DFT results

| Compound | Symmetry | Functional | Calculated smallest direct band-gap energy E<sub>g</sub>,dir [eV] |
|---|---|---|---|
| Gd<sub>2</sub>Mg<sub>2</sub>O<sub>5</sub> | P-3m1, No. 164 | r²SCAN | 3.84 |